First-principles data

According to rMGGAC, SrPbPI (No. 25) has a median energy of optical excitations of 4.701 eV.
At the DFT (PBEsol) level, TaSi (Cmmm) shows a volume of 15 Å³/atom.